First-principles data

compound; case; method; remark; result
gas-phase reaction LaCl3(SMe2) → LaCl3 + Me2S; -; a collision-limit estimate on ωB97M-V//PBE0-D3(BJ); not checked against measurements; "log10 of the upper-bound first-order rate constant (s⁻¹) in the high-pressure limit at 200 °C 7.0; log10 of the upper-bound first-order rate constant (s⁻¹) in the high-pressure limit at 300 °C 8.9; log10 of the upper-bound first-order rate constant (s⁻¹) in the high-pressure limit at 400 °C 10.3"
gas-phase reaction Ag(hfac)(thf) → Ag(hfac) + THF; hfac: hexafluoroacetylacetonato, thf: tetrahydrofuran; a collision-limit estimate on ωB97M-V//PBE0-D3(BJ); not checked against measurements; "log10 of the upper-bound first-order rate constant (s⁻¹) in the high-pressure limit at 200 °C 10.1; log10 of the upper-bound first-order rate constant (s⁻¹) in the high-pressure limit at 300 °C 11.7; log10 of the upper-bound first-order rate constant (s⁻¹) in the high-pressure limit at 400 °C 12.7"
gas-phase reaction Mg(iPr)2 → Mg(iPr) + iPr; -; a collision-limit estimate on PBE0-D3(BJ); not checked against measurements; "log10 of the upper-bound first-order rate constant (s⁻¹) in the high-pressure limit at 200 °C -1.0; log10 of the upper-bound first-order rate constant (s⁻¹) in the high-pressure limit at 300 °C 2.5; log10 of the upper-bound first-order rate constant (s⁻¹) in the high-pressure limit at 400 °C 5.0"
gas-phase reaction AlCl2(OMe) → AlCl2 + OMe; -; a collision-limit estimate on PBE0-D3(BJ); not checked against measurements; "log10 of the upper-bound first-order rate constant (s⁻¹) in the high-pressure limit at 200 °C -30.0; log10 of the upper-bound first-order rate constant (s⁻¹) in the high-pressure limit at 300 °C -21.6; log10 of the upper-bound first-order rate constant (s⁻¹) in the high-pressure limit at 400 °C -15.6"
the gas-phase reaction MnCp(CO)2(NMe3) → MnCp(CO)2 + NMe3; -; a collision-limit estimate on ωB97M(2)//PBE0-D3(BJ); "not checked against measurements; far from the other functionals; a ground state's spin is unsure"; "log10 of the upper-bound first-order rate constant (s⁻¹) in the high-pressure limit at 200 °C -2.1; log10 of the upper-bound first-order rate constant (s⁻¹) in the high-pressure limit at 300 °C 1.9; log10 of the upper-bound first-order rate constant (s⁻¹) in the high-pressure limit at 400 °C 4.6"
gas-phase reaction SiF3(NHEt) → SiF3 + NHEt; -; a collision-limit estimate on CCSD(T)//PBE0-D3(BJ); not checked against measurements; "log10 of the upper-bound first-order rate constant (s⁻¹) in the high-pressure limit at 200 °C -33.2; log10 of the upper-bound first-order rate constant (s⁻¹) in the high-pressure limit at 300 °C -24.0; log10 of the upper-bound first-order rate constant (s⁻¹) in the high-pressure limit at 400 °C -17.6"
the gas-phase reaction SbCl2I → SbCl2 + I; -; a collision-limit estimate on CCSD(T)//PBE0-D3(BJ); not checked against measurements; "log10 of the upper-bound first-order rate constant (s⁻¹) in the high-pressure limit at 200 °C -6.4; log10 of the upper-bound first-order rate constant (s⁻¹) in the high-pressure limit at 300 °C -2.5; log10 of the upper-bound first-order rate constant (s⁻¹) in the high-pressure limit at 400 °C 0.3"
gas-phase reaction TeH(SMe) → TeH + SMe; -; a collision-limit estimate on r²SCAN-D4//PBE0-D3(BJ); "not checked against measurements; spin-orbit coupling is treated only roughly"; "log10 of the upper-bound first-order rate constant (s⁻¹) in the high-pressure limit at 200 °C -5.0; log10 of the upper-bound first-order rate constant (s⁻¹) in the high-pressure limit at 300 °C -1.3; log10 of the upper-bound first-order rate constant (s⁻¹) in the high-pressure limit at 400 °C 1.4"
the gas-phase reaction Cu(hfac)(CO) → Cu(hfac) + CO; hfac: hexafluoroacetylacetonato; a collision-limit estimate on ωB97M(2)//PBE0-D3(BJ); not checked against measurements; "log10 of the upper-bound first-order rate constant (s⁻¹) in the high-pressure limit at 200 °C -1.5; log10 of the upper-bound first-order rate constant (s⁻¹) in the high-pressure limit at 300 °C 1.9; log10 of the upper-bound first-order rate constant (s⁻¹) in the high-pressure limit at 400 °C 4.2"
gas-phase reaction Se(nPr)2 → Se(nPr) + nPr; -; a collision-limit estimate on CCSD(T)//PBE0-D3(BJ); not checked against measurements; "log10 of the upper-bound first-order rate constant (s⁻¹) in the high-pressure limit at 200 °C -9.4; log10 of the upper-bound first-order rate constant (s⁻¹) in the high-pressure limit at 300 °C -4.2; log10 of the upper-bound first-order rate constant (s⁻¹) in the high-pressure limit at 400 °C -0.5"
gas-phase reaction Pd(CO)4 → Pd(CO)3 + CO; -; a collision-limit estimate on ωB97M(2)//PBE0-D3(BJ); "not checked against measurements; at the collision or kT/h limit"; log10 of the upper-bound first-order rate constant (s⁻¹) in the high-pressure limit at 300 °C 13.1
gas-phase reaction SiCl(OMe)3 → SiCl(OMe)2 + OMe; -; a collision-limit estimate on r²SCAN-D4//PBE0-D3(BJ); not checked against measurements; "log10 of the upper-bound first-order rate constant (s⁻¹) in the high-pressure limit at 200 °C -32.5; log10 of the upper-bound first-order rate constant (s⁻¹) in the high-pressure limit at 300 °C -23.4; log10 of the upper-bound first-order rate constant (s⁻¹) in the high-pressure limit at 400 °C -17.0"